DFT results

| formula | space group | functional | calculated minimum direct energy gap [eV] |
|---|---|---|---|
| Bi2Sb2S3Te3 | Cm | HSE06@PBE | 0.839 |